DFT results

ScRu6Ga5 [Cmmm] by r²SCAN (remark: metallic, and in good metals electrons carry most of the heat) => Pugh ratio (K/G) 2.12, longitudinal wave velocity 5.79 km s⁻¹, shear sound velocity 3.12 km s⁻¹, average elastic wave velocity v_m 3.48 km s⁻¹, Debye temp. 430 K, κ_min 1.2 W/(m·K)
monoclinic Tl5Br2F3 [C2/m] by r2SCAN+rVV10 => energy above the convex hull 42 meV atom⁻¹, cohesive energy of the solid 3.21 eV per atom, density 8.02 g/cc, formation enthalpy with spin-orbit coupling -1.387 eV per atom
tetragonal Hf2GaSb3 [P-4m2] by r²SCAN => minimum gallium–antimony bond distance d_min 2.76 Å, minimum hafnium–antimony bond distance d_min 2.97 Å
orthorhombic FeSn2 [Fddd] by r²SCAN => Fe 3d orbital occupancy per atom 6.8, mean energy of the filled iron 3d states measured from the Fermi level -2.65 eV, Sn 5s orbital occupancy per atom 1.6, mean energy of the filled tin 5s states measured from the Fermi level -7.12 eV, Sn 5p orbital occupancy per atom 2.6, mean energy of the filled tin 5p states measured from the Fermi level -3.70 eV
tetragonal Ca2AgSn2 [P4/mbm] by r²SCAN => formation energy per atom -0.54 eV per atom
rhombohedral LaGaN [R-3m] by r²SCAN => reflectance at 450 nm 45 %, reflectance at 550 nm 40 %, reflectance at 633 nm 37 %, reflectance at 650 nm 36 %
cubic Na3Cd4F12 [Im-3] by r²SCAN => volume-normalized absorption cross section of a small nanosphere in water (400–700 nm) 3.2 μm²/μm³, volume-normalized absorption cross section of a small nanosphere in water (700–1350 nm) 6.3 μm²/μm³
tetragonal CaMnRuAs2 [I-4m2] by r²SCAN => Mn 3d orbital occupancy per atom 5.7, mean energy of the filled manganese 3d states measured from the Fermi level -3.02 eV, Ru 4d orbital occupancy per atom 7.5, mean energy of the filled ruthenium 4d states measured from the Fermi level -2.66 eV, As 4s orbital occupancy per atom 1.7, mean energy of the filled arsenic 4s states measured from the Fermi level -11.91 eV
tetragonal SrMgIn3 [I-4m2] by r²SCAN => shear modulus G 28.0 GPa, modulus of elasticity in tension 68.7 GPa, Poisson's ratio (μ) 0.23, density 5.43 g/cc, bulk modulus B 42.1 GPa, universal anisotropy index A^U 0.10
rhombohedral LaMgAu4In2 [R-3m] by r²SCAN => average Bader volume of La 22.0 Å³, average Bader volume of Mg 5.7 Å³, average Bader volume of Au 26.4 Å³, average Bader volume of In 19.2 Å³
monoclinic BaMg3Ga [P21/m] by r²SCAN => reflectance at 450 nm 67 %, reflectance at 550 nm 63 %, reflectance at 633 nm 62 %, reflectance at 650 nm 61 %
C13H18ClNO2S [P-1] by r2SCAN+rVV10 => volume per atom 9.0 A^3/atom